Fe2Co (P-3m1) by DFT (r2SCAN) -> root-mean-square Fermi velocity 7.77 10⁵ m/s, plasma frequency along a 6.10 eV, plasma frequency along b 6.10 eV, plasma frequency along c 5.88 eV
Ru6TaV3 (No. 11) by DFT (r2SCAN) -> root-mean-square Fermi velocity 2.63 10⁵ m/s, plasma frequency along a 2.11 eV, plasma frequency along b 3.12 eV, plasma frequency along c 2.51 eV
Ta4Co8Ga3Al (P4/mmm) by DFT (r2SCAN) -> root-mean-square Fermi velocity 5.09 10⁵ m/s, plasma frequency along a 3.15 eV, plasma frequency along b 3.15 eV, plasma frequency along c 3.09 eV
ThCr2Si2-type Co2ScSi2 by DFT (r2SCAN) -> root-mean-square Fermi velocity 4.60 10⁵ m/s
Ir2ReTa (No. 25) by DFT (r2SCAN) -> root-mean-square Fermi velocity 5.66 10⁵ m/s, plasma frequency along a 6.09 eV, plasma frequency along b 4.32 eV, plasma frequency along c 6.01 eV
Fe5Al8 (I-43m) by DFT (r2SCAN) -> root-mean-square Fermi velocity 1.23 10⁵ m/s, plasma frequency along a 1.05 eV, plasma frequency along b 1.05 eV, plasma frequency along c 1.05 eV
CaAl3 (Pm-3m) by DFT (r2SCAN) -> root-mean-square Fermi velocity 10.08 10⁵ m/s, plasma frequency along a 6.18 eV, plasma frequency along b 6.18 eV, plasma frequency along c 6.18 eV
SrIr2 (Fd-3m) by DFT (r2SCAN) -> root-mean-square Fermi velocity 3.92 10⁵ m/s, plasma frequency along a 3.58 eV, plasma frequency along b 3.58 eV, plasma frequency along c 3.58 eV
ThAl3 (P63/mmc) by DFT (r2SCAN) -> root-mean-square Fermi velocity 5.58 10⁵ m/s, plasma frequency along a 4.24 eV, plasma frequency along b 4.24 eV, plasma frequency along c 5.19 eV
B2 AlIr (No. 221) by DFT (r2SCAN) -> root-mean-square Fermi velocity 7.38 10⁵ m/s, plasma frequency along a 4.38 eV, plasma frequency along b 4.38 eV, plasma frequency along c 4.38 eV
Al9Ir3La2 (No. 63) by DFT (r2SCAN) -> root-mean-square Fermi velocity 4.04 10⁵ m/s, plasma frequency along a 3.46 eV, plasma frequency along b 3.08 eV, plasma frequency along c 2.13 eV
AlCo2Ta (No. 225) by DFT (r2SCAN) -> root-mean-square Fermi velocity 5.16 10⁵ m/s, plasma frequency along a 3.23 eV, plasma frequency along b 3.23 eV, plasma frequency along c 3.23 eV
MnP-type nickel monosilicide by DFT (r2SCAN) -> root-mean-square Fermi velocity 7.44 10⁵ m/s, plasma frequency along a 5.71 eV, plasma frequency along b 5.49 eV, plasma frequency along c 5.06 eV
Ta3NbNi2 (Cmmm) by DFT (r2SCAN) -> root-mean-square Fermi velocity 2.86 10⁵ m/s, plasma frequency along a 4.00 eV, plasma frequency along b 3.16 eV, plasma frequency along c 3.42 eV
LaRu2Si2 (No. 139) by DFT (r2SCAN) -> root-mean-square Fermi velocity 5.73 10⁵ m/s, plasma frequency along a 3.37 eV, plasma frequency along b 3.37 eV, plasma frequency along c 5.49 eV
fluorite-type CuAl2 (Fm-3m) by DFT (r2SCAN) -> root-mean-square Fermi velocity 12.24 10⁵ m/s